Computed values

According to GGA-PBE, tetragonal Pd5Mn2Ge (space group P4/mmm) has a formation energy from the elements of -0.33 eV/atom. At the r²SCAN level, tetragonal Ru12SrNa2O24 (space group I4/m) shows a maximum magnetic moment on an individual atom of 0.33 Bohr magnetons, a magnetisation μ0M of 0.09 T and an absolute spin polarisation at the Fermi level of 22 %. At the r²SCAN level, orthorhombic VOF2 (vanadyl difluoride) (space group Fdd2) shows a total magnetic moment per atom of 0.25 μB/atom. According to r²SCANh, tetragonal InSbO4 (indium antimonate) (space group P-42_1m) has a formation energy from the elements of -1.71 eV/atom. According to r²SCAN, YZrAl3C4 (space group P63mc) has an atomic volume of 12.7 Å3/atom. According to r²SCAN, tetragonal CoCu2Ba2O2S2 (space group I4/mmm) has a formation energy from the elements of -1.54 eV/atom. At the HSE level, orthorhombic HgCl2 (mercury dichloride) (space group Pnma) shows a calculated electronic band gap of 4.13 eV. As measured, HgCl2 (Pnma) has a band gap of 4.4 eV. According to GGA-PBEsol, tetragonal EuSO4 (europium(II) sulfate) (space group I4_1/a) has a f → unoccupied band transition energy within Hubbard-I of 3.4 eV.